Simulation summary

[rev-vdW-DF2] solid Ga(PEt3)Cl3, molecular crystal, space group P21/c, 4 formula units per primitive cell: mass per unit volume = 1.602 g/cm3, unique-axis lattice constant = 12.714 Å
[r2SCAN+rVV10] Mg-doped wurtzite ZnO with Mg on 50% of cation sites, (0001) film, +1% biaxial strain, one Zn24Mg24O48 SQS: volumetric mass density = 4.279 g/cm3, effective polar phonon wavenumber perpendicular to c = 456 cm⁻¹, effective polar phonon frequency along c = 403 cm⁻¹
[r2SCAN+rVV10] polar orthorhombic (Pca21) Hf0.5Zr0.5O2 with Lu on 6.25% of the cation sites and Ta on 6.25% of the cation sites, stress-free, one quasi-random Hf14Zr14Lu2Ta2O64 cell: volumetric mass density = 8.533 g/cm3, effective polar-mode frequency = 306 cm⁻¹
[r2SCAN+rVV10] polar orthorhombic (Pca21) ZrO2 with Be on 3.12% of the cation sites and compensating vacancies on 1.56% of the O sites, (111) film at -2% biaxial strain, one quasi-random Zr31BeO63 cell: volumetric mass density = 6.030 g/cm3, effective polar-mode frequency = 319 cm⁻¹
[r2SCAN+rVV10] Ca- and Ta-codoped o-ZrO2 (Pca2₁), Ca at 3.12% and Ta at 6.25% of the cation sublattice, zero pressure, one Zr29Ta2CaO64 SQS: volumetric mass density = 6.242 g/cm3, effective polar-mode frequency = 304 cm⁻¹
[r2SCAN+rVV10] tetragonal (P42/nmc) HfO2 with Sc on 12.5% of the cation sites and compensating vacancies on 3.12% of the O sites, clamped to the polar phase's (111) plane at 0% biaxial strain, in its own lowest orientation, one quasi-random Hf28Sc4O62 cell (remark: the tetragonal cell is distorted, and is tetragonal only on average): volumetric mass density = 9.711 g/cm3, effective polar-mode frequency = 243 cm⁻¹
[DFT-PBEsol] W2N (ditungsten nitride) (I4_1/amd, no. 141), randomly distributed substitutional Si on W sites, c = 12.0/100 per lattice site, or 18% relative to W sites only (remark: many defects may have changed form on relaxing; not fully relaxed): crystallographic density Dx = 15.3 g/cm3, volume dilatation referred to a perfect lattice of as many sites (uncertain by no less than 0.5 percentage points) = -0.4 %
[DFT-PBEsol] HfN (hafnium(III) nitride) (Fm-3m, no. 225), randomly distributed substitutional Cl on N sites, c = 12.0/100 per lattice site, or 24% relative to N sites only (remark: the lattice partly rebuilt itself on relaxing; a cell changed shape, which a film might not allow; not fully relaxed): crystallographic density Dx = 12.8 g/cm3, volume dilatation referred to a perfect lattice of as many sites (uncertain by no less than 0.5 percentage points) = 13.6 %
[r2SCAN+rVV10] wurtzite GaN, (0001) film at -3% biaxial strain: volumetric mass density = 6.440 g/cm3, effective polar phonon wavenumber perpendicular to c = 598 cm⁻¹, effective polar phonon frequency along c = 570 cm⁻¹
[r2SCAN+rVV10] tetragonal polymorph of ZrO2 (P42/nmc) with 3.12% of its cation sites taken by Lu and 3.12% by Nb, zero pressure, one Zr30LuNbO64 SQS: volumetric mass density = 6.217 g/cm3, effective polar-mode frequency = 210 cm⁻¹
[DFT-PBEsol] TaSi2 (tantalum disilicide) (P6_222, no. 180), random distribution of tantalum vacancies, c = 5.8/100 per lattice site, or 17% relative to Ta sites only: crystallographic density Dx = 8.10 g/cm3, volume dilatation referred to a perfect lattice of as many sites (uncertain by no less than 0.5 percentage points) = -2.0 %
[r2SCAN+rVV10] yttrium-doped tetragonal ZrO2 (P42/nmc) with a dopant cation fraction of 6.25%, compensating oxygen vacancies at a site fraction of 1.56% and the dopants filling neighboring cation planes one by one along the polar phase's c direction, Zr30Y2O63 supercell, zero stress: volumetric mass density = 6.040 g/cm3, effective polar-mode frequency = 228 cm⁻¹
[r2SCAN+rVV10] Y-doped m-HfO2 (P21/c), 12.5 cat% Y, with 3.12% compensating O vacancies, zero pressure, one Hf28Y4O62 SQS: volumetric mass density = 9.418 g/cm3, effective polar-mode frequency = 336 cm⁻¹
[r2SCAN+rVV10] Al-doped m-ZrO2 (P21/c), 12.5 cat% Al, with 3.12% compensating O vacancies, zero pressure, one Zr28Al4O62 SQS: volumetric mass density = 5.558 g/cm3, effective polar-mode frequency = 343 cm⁻¹
[r2SCAN+rVV10] monoclinic (P21/c) HfO2 with Gd on 6.25% of the cation sites, Ce on 3.12% of the cation sites and compensating vacancies on 1.56% of the O sites, stress-free, one quasi-random Hf29Gd2CeO63 cell: volumetric mass density = 9.892 g/cm3, effective polar-mode frequency = 332 cm⁻¹
[RPBE on rescaled r2SCAN cells] amorphous Ru70Ta30, without spin (remark: not checked against measurements; a learned potential made the glass): mass density (ρm) = 13.20 g/cm3
[r2SCAN+rVV10] monoclinic (P21/c) ZrO2 with uncompensated vacancies on 1.56% of the O sites, stress-free, Zr32O63 cell: volumetric mass density = 5.831 g/cm3, effective polar-mode frequency = 352 cm⁻¹
[r2SCAN+rVV10] polar orthorhombic (Pca21) ZrO2 with Pr on 6.25% of the cation sites and compensating vacancies on 1.56% of the O sites, zero pressure, one Zr30Pr2O63 SQS: volumetric mass density = 6.058 g/cm3, effective polar-mode frequency = 293 cm⁻¹
[r2SCAN+rVV10] Ce-doped polar orthorhombic HfO2 (Pca2₁) with Ce on 6.25% of cation sites, (001) film, 0% biaxial strain, one Hf30Ce2O64 SQS: volumetric mass density = 10.281 g/cm3, effective polar-mode frequency = 303 cm⁻¹